- Al5B2P2As5 in R3m, rhombohedral: HSE formation energy -0.31 eV/atom
- CsKF2 in R-3m, rhombohedral: rSCAN (remark: doubtful: it includes the strain energy of another functional's geometry) formation energy -2.84 eV/atom